Computed values

Calculations on the reaction O-H* + Hf(NEtMe)4 → O-Hf(NEtMe)3* + HNEtMe (Hf(NEtMe)4 = tetrakis(ethylmethylamido)hafnium) at a full inhibitor layer of acetic acid (bound by AcOH + OH* → C2H3O2* + H2O; 3.4 per nm²) on amorphous SiO2 with 4.1 OH per nm² (1.45 nm² cell, gas at 10 Pa) with transition-state theory on r²SCAN+rVV10 (remark: not checked against measurements; from a constrained structure, not a true saddle; one patch of a glass that a learned potential made; the slab has a lower form; with estimated vibrations) yield an Arrhenius activation energy E<sub>a</sub> with the adsorbed state as initial state, T = 250 °C of 0.52 eV, a log₁₀ of the Arrhenius prefactor for the surface reaction starting from the adsorbed state, in s⁻¹, at 250 °C of 13.1, a log k (base 10, k in s⁻¹) for the surface reaction from the adsorbed state at 250 °C of 8.0, a log10(k<sub>rev</sub>/s⁻¹) at 250 °C of 4.9 and a log10 of the probability of reaction per gas-surface collision at 250 °C of -8.1. With transition-state theory on rev-vdW-DF2//r²SCAN+rVV10, we obtain for the reaction NH2* + Si(OH)(OtBu)3 → C12H27O4Si* + NH3 (Si(OH)(OtBu)3 = tris(tert-butoxy)(hydroxy)silane) on non-crystalline Si<sub>3</sub>N<sub>4</sub> with 4.3 surface NH<sub>2</sub> and 4.3 surface NH per square nanometer (1.16 nm² supercell, gas pressure 10 Pa) (remark: this method missed its lab check on sticking probabilities; a lower path may exist; crowded by its periodic images; its edge-sharing tetrahedra may be unusually reactive; one patch of a glass that a learned potential made; the slab has a lower form; with estimated vibrations) an Arrhenius activation energy E<sub>a</sub> with the adsorbed state as initial state, T = 250 °C of 1.17 eV, a log k (base 10, k in s⁻¹) for the surface reaction from the adsorbed state at 250 °C of -0.1, a log10(k<sub>rev</sub>/s⁻¹) at 250 °C of 1.9 and a log10 of the probability of reaction per gas-surface collision at 250 °C of -7.9.